We ran rev-vdW-DF2 on CH2NC adsorbed on Si-terminated NiSi2(111) and found that its net Bader charge on the adsorbate is -1.35 e, its work function change on adsorption (one adsorbate per 1.15 nm²) is -0.02 eV and its highest harmonic wavenumber of the adsorbate is 3008 cm-1.
When cyclo[C(C)CCHCHCH] adsorbed on Ir(111) is calculated with rev-vdW-DF2, the net Bader charge on the adsorbate is -0.56 e, the work function change on adsorption (one adsorbate per 1.03 nm²) is -0.69 eV and the highest harmonic wavenumber of the adsorbate is 3136 cm-1.
We ran r²SCAN+rVV10 on acetylacetone (enol) adsorbed on bare rutile TiO2(110) (coverage 0.87 × 10¹⁴ cm⁻², molecular state) (remark: at best metastable, as a reacted form is lower in r2SCAN+rVV10) and found that its net Bader charge on the adsorbate is 0.09 e and its vacuum level shift on adsorption is -1.40 eV.
We ran r²SCAN+rVV10 on SiCl4 adsorbed on bare monoclinic HfO2(-111) (coverage 0.76 per nm², intact) (remark: at best metastable, as a reacted form is lower in r2SCAN+rVV10) and found that its net Bader charge on the adsorbate is 0.05 e and its vacuum level shift on adsorption is 0.82 eV.
We ran rev-vdW-DF2 on Cl-precovered (9.6 nm⁻²), Al-terminated θ-CuAl2(001) with adsorbed H2 (lateral cell area: 1.46 nm²) (remark: the surface itself rearranges; the layer has a lower arrangement that the search missed; may include a further rebuilding of the surface) and found that its net Bader charge on the adsorbate is 0.00 e, its work function change on adsorption is 0.04 eV and its highest harmonic wavenumber of the adsorbate is 4272 cm-1.
When acetylacetone (enol) adsorbed on bare C54-TiSi2(001) (coverage 0.64 × 10¹⁴ cm⁻², molecular state) is calculated with r²SCAN+rVV10 (remark: the thin slab distorts; the surface is metastable, as it has a lower form), the net Bader charge on the adsorbate is -1.35 e and the work function change on adsorption is -0.43 eV.
We ran rev-vdW-DF2 on CNH2 adsorbed on Si-terminated Mo3Si(110) and found that its net Bader charge on the adsorbate is -1.10 e, its work function change on adsorption (one adsorbate per 1.35 nm²) is -0.49 eV and its highest harmonic wavenumber of the adsorbate is 3416 cm-1.
We ran r²SCAN+rVV10 on HCHO on an otherwise clean Mo(110) surface (coverage 0.89 × 10¹⁴ cm⁻², molecular state) and found that its net Bader charge on the adsorbate is -1.04 e and its work function change on adsorption is -0.19 eV.
We ran r²SCAN+rVV10 on EtSH adsorbed on AlN(0001), with NH2 on three in four of the top Al atoms and NH3 on the rest (coverage 1.00 per nm², intact) (remark: the slab has an unscreened polarization field) and found that its net Bader charge on the adsorbate is -0.02 e and its vacuum level shift on adsorption is 0.26 eV.
When adsorbed SiHCl3 on clean RuAl(110) (coverage 1.00 × 10¹⁴ cm⁻², molecular state) is calculated with r²SCAN+rVV10 (remark: at best metastable, as a reacted form is lower in r2SCAN+rVV10), the net Bader charge on the adsorbate is -0.04 e and the work function change on adsorption is -0.60 eV.
We ran rev-vdW-DF2 on CHCHC adsorbed on Sc/Si-terminated ScSi(010) (axes c < a < b) and found that its net Bader charge on the adsorbate is -2.21 e, its work function change on adsorption (one adsorbate per 1.16 nm²) is 0.32 eV and its highest harmonic wavenumber of the adsorbate is 2933 cm-1.
When InCp adsorbed on bare bixbyite In2O3(111) (coverage 0.56 × 10¹⁴ cm⁻², molecular state) is calculated with r²SCAN+rVV10 (remark: partly dissociated, with a bond stretched by over 18%; electrons probably enter the slab's conduction band, so it's sensitive to the cell and method; a lower structure may have been missed), the net Bader charge on the adsorbate is 1.25 e and the vacuum level shift on adsorption is -0.82 eV.